In₀.₁₈₇₅Al₀.₁₂₅Ga₀.₆₈₇₅As₀.₀₆₂₅P₀.₉₃₇₅/In₀.₃₁₂₅Ga₀.₆₈₇₅As₀.₈₁₂₅P₀.₁₈₇₅ interface on GaAs(001)
functional: HSE06 + spin-orbit coupling
electron barrier from In₀.₁₈₇₅Al₀.₁₂₅Ga₀.₆₈₇₅As₀.₀₆₂₅P₀.₉₃₇₅ into In₀.₃₁₂₅Ga₀.₆₈₇₅As₀.₈₁₂₅P₀.₁₈₇₅: -0.362 eV
hole barrier from In₀.₁₈₇₅Al₀.₁₂₅Ga₀.₆₈₇₅As₀.₀₆₂₅P₀.₉₃₇₅ into In₀.₃₁₂₅Ga₀.₆₈₇₅As₀.₈₁₂₅P₀.₁₈₇₅: -0.445 eV
theoretical band gap of In₀.₁₈₇₅Al₀.₁₂₅Ga₀.₆₈₇₅As₀.₀₆₂₅P₀.₉₃₇₅: 1.90 eV
theoretical band gap of In₀.₃₁₂₅Ga₀.₆₈₇₅As₀.₈₁₂₅P₀.₁₈₇₅: 1.09 eV

Im-3m Li(100) on Fm-3m Th(100)
functional: r²SCAN+rVV10
work of separation: 1.51 J m⁻²
shortest nearest-neighbour distance across the interface: 3.33 Å
work function difference (Li minus Th): -0.582 eV

Pna21 ZnGeN2(120) on C2/c BiVO4(11-1)
functional: r²SCAN+rVV10 with HSE06 band edges
hole barrier from ZnGeN₂ into BiVO₄: 0.572 eV
electron barrier from BiVO₄ into ZnGeN₂: 0.698 eV

InPO₄(001) (Cmcm) with a Zr₂InN(0001) (P6₃/mmc) overlayer
functional: r²SCAN+rVV10
shortest nearest-neighbour distance across the interface: 2.19 Å
interface dipole potential step ΔV: 0.120 eV

Sc3SbTe2 [Immm]
functional: r²SCAN+rVV10
volume per atom: 25 Å3/atom

Ag(001)/In₂O₃(112̄0) (corundum structure) interface
functional: r²SCAN+rVV10
remark: this method failed a lab check: a work of adhesion's change between two substrates
work of separation: 1.17 J m⁻²
adhesion work (no more than twice the surface energy of the metal): 1.17 J m⁻²
contact angle: 95.6 degrees

solid solution of calcium in aluminum at a temperature of 900 K
functional: r2SCAN meta-GGA
grain boundary segregation free energy: -1.01 eV
grain boundary segregation energy for the lowest-energy site: -1.44 eV
misfit volume ΔV: 17.4 Å³

Sb₂Te(0001) (P3̄m1) with a Ta₄AlC₃(0001) (P6₃/mmc) overlayer
functional: r²SCAN+rVV10
work of separation: 1.82 J m⁻²
shortest nearest-neighbour distance across the interface: 2.73 Å
work function difference (Ta₄AlC₃ minus Sb₂Te): 0.585 eV